DFT results

Compound; Space group; Case; Theory; Remark; Result
α-gallium(III) nitride; -; Nᵢ–B_Ga complex, charge +1, spin 1, about Cs symmetry, nucleus: Ga with 4 N at 1.96 to 2.03 Å, 3.37 Å from the atom with the most spin; PBEsol on HSE06 geometries; -; "quadrupole coupling eQVzz/h of ⁶⁹Ga -9.32 MHz; net spin on the atom (in its Voronoi cell) 0.005 electrons"
Si(100)-(2×1), with one NH2 and one H on each dimer, and every NH2 on the same side of the row; -; "band of the Si-N stretch of NH2 bonded to Si (mixed with the motion of the slab's own bonds; 3 modes per cell) at the reacting site before the step N-H* + MoO2Cl2 → N-MoO2Cl* + HCl, 1.2 nm² cell"; r²SCAN+rVV10; -; "harmonic wavenumber of the band's lowest mode 797 cm-1; harmonic wavenumber of the band's highest mode 814 cm-1"
amorphous mixed oxide of indium, gallium and zinc in the atomic proportions 1:3:2; -; "O atom (bonded to 1 In, 1 Ga and 1 Zn; 3.79 Å from the defect) at interstitial H (charge -1; as a hydroxyl; nearest metals Ga at 2.4 Å, Zn at 2.6 Å, In at 3.0 Å, Ga at 3.1 Å and Zn at 3.3 Å)"; HSE06 on r²SCAN geometries; "such values missed their lab check; a learned potential made the glass; metals trap two of the electrons, and in HSE06 such forms are almost never as stable as charge +1; includes a lasting rearrangement of the glass"; quadrupole coupling C_Q of ¹⁷O 6.08 MHz
gaseous MoBr(CO)4⁺; -; singlet, cation of: bromotetracarbonylmolybdenum; ωB97X-D3(BJ); a ground state's spin is unsure; zero-point energy 0.945 eV
α-cristobalite SiO2(101) with 4.9 single silanols per nm²; -; "N atom (in C9H24HfN3O3; bonded to 2 C and Hf; one of 3 alike) of the adsorbed product of the step O-Hf(NEtMe)3* + O3 → O-Hf(NEtMe)2(NMeCHMe-OOOH)* (earlier: Hf(NEtMe)4 binds at O-H and loses NEtMe as HNEtMe), coverage 0.61 per nm²"; HSE06 ΔSCF on r²SCAN+rVV10 geometries; "its lab check passed, but had no case like this; the product may have lower forms"; core-level N 1s binding energy (from the vacuum level of the adsorbate-free surface, calibrated to one measured line) 402.93 eV
a shorted capacitor of wurtzite ZnO (0001) between Nb-ended NbN(111) electrodes; -; 8 cation planes thick, rock-salt NbN strained to fit the film, single domain; r²SCAN+rVV10; not checked against measurements; "lower principal strain of the electrode to fit the film (positive if tensile) 3.7 %; higher principal strain of the electrode to fit the film (positive if tensile) 3.7 %"
the gas-phase dissociation CF3OCHF2⁺ → CF3OCF2⁺ + H; -; parent molecule: difluoromethyl trifluoromethyl ether; ωB97M-V//ωB97X-D3(BJ); "not checked against measurements; the ion is at best metastable"; dissociation energy at 0 K -0.10 eV
gas-phase DEA channel CF₃OO + e⁻ → CF₃ + O₂⁻; -; parent molecule: trifluoromethylperoxyl radical; ωB97M-V//ωB97X-D3(BJ); not checked against measurements; thermochemical threshold energy at 0 K 1.33 eV
amorphous mixed oxide of indium, gallium and zinc in the atomic proportions 1:4:1; -; O atom (bonded to 1 In, 1 Ga and 1 Zn at 1.84 to 2.07 Å) (the higher in coupling of 2 such), pristine, quenched model 1; r²SCAN; "such values missed their lab check; a learned potential made the glass; the sign means little, as η is near 1"; "quadrupole coupling C_Q of ¹⁷O 4.72 MHz; field-gradient asymmetry η 0.97"
CaHg₂; P6/mmm, No. 191; -; PBEsol + Boltzmann transport with electron-phonon scattering; the same calculation in r2SCAN missed its lab check on Hall coefficients for a constant mean free path; "ordinary weak-field Hall coefficient at 295 K (negative if electron-like) (field along a) 0.874 ×10⁻¹⁰ m³/C; ordinary weak-field Hall coefficient at 295 K (negative if electron-like) (field along c) 6.61 ×10⁻¹⁰ m³/C; ordinary weak-field Hall coefficient at 295 K (negative if electron-like) (averaged over directions) 2.79 ×10⁻¹⁰ m³/C; phonon-limited Hall mobility at 295 K (from the means over directions) 11 cm²/(V s)"
RuCl₂(CO)₂ + HCl → RuHCl₃(CO)₂ (gas phase, oxidative addition); -; -; ωB97M-V//ωB97X-D3(BJ); this method missed its lab check on activation energies; activation enthalpy at 298 K (from separated reactants, singlet path) 66.2 kJ/mol
Si₄O₅N₂-covered Si(001); -; "Si atom (bonded to 4 O at 1.61 to 1.62 Å; 3.9 Å into the amorphous Si4O5N2 from the interface) in a stack"; HSE06 ΔSCF; "atoms' shifts narrowly missed their lab check; one small model of the interface; the frozen core made Si's shifts 12% too large in test molecules; includes this model's interface dipole"; core-level Si 2p binding-energy shift (relative to the mean line inside the Si) 4.03 eV